silver(111)–potassium chloride (001) (rock salt structure) interface
functional: r²SCAN+rVV10
spacing: 3.20 Å

P6222 NbGe2(10-10) on P4/nmm AgLaOS(102)
functional: r²SCAN+rVV10 with HSE06 band edges
remark: this method failed a lab check: a barrier's change between two metals on one substrate
electron barrier: 0.899 eV
hole barrier: 1.49 eV

CaAgSi2 (space group Cmcm)
functional: r2SCAN
volume: 19.6 Å³/atom

film of tetragonal VNi3(001) on c-BN(110)
functional: r²SCAN+rVV10
remark: this method failed a lab check: work of separation
work of separation: 3.15 J/m²

Fm-3m MgS(100) on Pnma YFeO3(100)
functional: r²SCAN+rVV10
work of separation: 0.805 J/m²
shortest distance across: 2.10 Å
interface dipole: 0.253 eV

P-3m1 CaMg2N2(0001) on I41/amd YPO4(100)
functional: r²SCAN+rVV10 with HSE06 band edges
valence offset (film less substrate): 3.44 eV
conduction offset (film less substrate): -1.13 eV

film of fluorite-type nickel disilicide (111) on hexagonal tungsten diselenide (0001)
functional: r²SCAN+rVV10
shortest distance across: 3.29 Å
interface dipole: 0.228 eV

antiperovskite Na3OCl(100) on cubic indium phosphide (110)
functional: r²SCAN+rVV10 with HSE06 band edges
valence offset (film less substrate): -1.27 eV
conduction offset (film less substrate): 1.01 eV